Computed values

MACE-MPA-0 (machine-learned potential) run on Sc₅HfN₄(100) (C2/m), slab thickness = 13.4 Å finished: surface energy = 1.11 J/m2
r2SCAN+D4 run on LiInSi₂O₆ pyroxene(001), slab thickness = 5.1 Å (remark: doubtful: it includes the strain energy of another functional's geometry) finished: surface energy = 1.58 J/m2
LDA run on MnNi3 (I4/mmm), (100) surface, 7.0 Å film (remark: not the ground state; doubtful: it includes the strain energy of another functional's geometry) finished: surface energy = 2.88 J/m2
HISS run on Au₆Ag₂Ge(010) (Cmmm), slab thickness = 14.1 Å (remark: doubtful: it includes the strain energy of another functional's geometry) finished: surface energy = 0.98 J/m2
HSE06 run on Ti₂Ni₂GeSi(010) (Pmc2₁), slab thickness = 7.0 Å (remark: doubtful: it includes the strain energy of another functional's geometry) finished: surface energy = 2.57 J/m2
HSE06 run on CaBe₂N₂(100) (I4/mcm), slab thickness = 5.5 Å finished: surface energy = 2.33 J/m2
r2SCAN run on BeHfSi(112̄0) (P6₃/mmc), slab thickness = 9.2 Å finished: surface energy = 2.43 J/m2
AM05 run on Zr₂Mo₃Si₄(010) (P2₁/c), slab thickness = 6.7 Å (remark: doubtful: it includes the strain energy of another functional's geometry) finished: surface energy = 2.61 J/m2
r2SCAN run on Ba3CaMg2 (P4/mmm), (110) surface, 9.0 Å film finished: surface energy = 0.42 J/m2
HSE06 run on NbRu5Al4 (P4/mmm), (110) surface, 6.4 Å film (remark: doubtful: it includes the strain energy of another functional's geometry) finished: surface energy = 2.59 J/m2
HSE06 run on Ti₃AgTe₆(112̄0) (R3̄), slab thickness = 9.8 Å (remark: doubtful: it includes the strain energy of another functional's geometry) finished: surface energy = 0.33 J/m2
PBEsol run on Y₃GeC(100) (Cmcm), slab thickness = 7.4 Å (remark: doubtful: the cells may differ in a second way, such as a distortion that only some of them made, so their differences needn't come from the stated change) finished: surface energy = 1.31 J/m2
r2SCAN run on In₃As₂Sb(110) (Cmc2₁), slab thickness = 8.6 Å finished: surface energy = 0.44 J/m2
r2SCAN run on YSO(110) (Cmce), slab thickness = 5.1 Å finished: surface energy = 1.14 J/m2
HSE06 run on Ba₄AgGe(001) (C2/c), slab thickness = 6.2 Å (remark: doubtful: it includes the strain energy of another functional's geometry) finished: surface energy = 0.22 J/m2
HISS run on scheelite-type ScVO₄(101), slab thickness = 13.2 Å (remark: doubtful: it includes the strain energy of another functional's geometry) finished: surface energy = 0.87 J/m2
HSE06 run on CuZn₂Al(100) (Pmmn), slab thickness = 4.3 Å (remark: doubtful: it includes the strain energy of another functional's geometry) finished: surface energy = 0.74 J/m2
PBEsol+SOC run on Co₃CuAl₄(110) (P2/m), slab thickness = 4.6 Å (remark: doubtful: it includes the strain energy of another functional's geometry) finished: surface energy = 1.84 J/m2
PBEsol run on CrRh₂(101̄0) (P6₃/mmc), slab thickness = 4.6 Å (remark: doubtful) finished: surface energy = 2.82 J/m2
PET-OMat-S (machine-learned potential) run on Ti₂V₂C₃(010) (C2/m), slab thickness = 7.5 Å finished: surface energy = 3.15 J/m2
PBEsol run on Sc₂FeAl₄Ge₂(100) (I4/mmm), slab thickness = 8.0 Å finished: surface energy = 1.59 J/m2
r2SCAN run on PtPd₆Ag₂(100) (C2/m), slab thickness = 16.6 Å finished: surface energy = 1.53 J/m2
HSE12 run on Nb₃Ir₄Zn(110) (P4/mmm), slab thickness = 4.0 Å (remark: doubtful: it includes the strain energy of another functional's geometry) finished: surface energy = 2.52 J/m2
r2SCAN run on HgP₂(112̄0) (P6₃/mmc), slab thickness = 8.2 Å (remark: doubtful: it includes the strain energy of another functional's geometry) finished: surface energy = 0.48 J/m2